DFT results

Task: estimate the PBEsol ΔSCF on r²SCAN+rVV10 geometries result for a surface Zn atom (bonded to 4 O; 2.6 Å below the adsorbate-free surface's top heavy atom) beside intact adsorbed pyridine on amorphous InGaZnO4 with 6.9 OH groups/nm² (adsorbed at an areal density of 0.86/nm²) (remark: its lab check passed, but had no case like this; one small patch, and a learned potential made the glass; the surface is metastable, as it has a lower form; its calibration, in a metal, may not carry over; a bond of the surface opens).
Answer: BE(Zn 2p3/2) relative to E_vac of the surface prior to adsorption (single-line experimental calibration) 1025.67 eV